Calculated properties

crystal, space group, case, functional, calculated smallest direct gap [eV]
ordered CdS0.5Se0.5, "P3m1, trigonal", "(11-20) facet, t_film = 4.2 Å", DFT (PBEsol), 2.236
YScCS, "R3m, rhombohedral", "(11-20) facet, t_film = 7.1 Å", WC, 0.814
MgZnSe2, I-42d, "(110) surface, 8.2 Å film", DFT-LDA, 2.192
HfS2Cl2, "C2/m, monoclinic", "atomically thin sheet, 1 layer thick", vdW-DF3-opt2, 1.892
InAl3P2As2, "Cm, monoclinic", "(010) facet, t_film = 8.0 Å", HSE06 hybrid DFT, 2.265
Pb4SnSe5, "C2/m, monoclinic", -, r2SCAN-L, 0.413
BaSrMg2Bi4, I4mm, "(100) surface, 4.6 Å film", SOGGA, 0.235
Cd3Zn2S3Te2, "I-4m2, tetragonal", "(100) facet, t_film = 4.2 Å", HSE06 hybrid DFT, 2.348